Simulation summary

RPBE ΔSCF on r2SCAN+rVV10 geometries predicts that a surface Rh atom (bonded to 9 Rh, and to Cl of the adsorbate; level with the adsorbate-free surface's top heavy atom; one of 6 alike) beside the adsorbed product of the step TiCl3* → TiCl2* + Cl* (earlier: TiCl4 dissociates at its bond to Cl) on clean Rh(111) surface (coverage 1.01 per nm²) (remark: its lab check passed, but had no case like this; the product may have lower forms) has a BE(Rh 3d5/2) relative to the Fermi edge with single-line experimental calibration of 306.89 eV and a Rh 3d5/2 chemical shift referenced to the substrate's own Rh 3d5/2 line of -0.33 eV.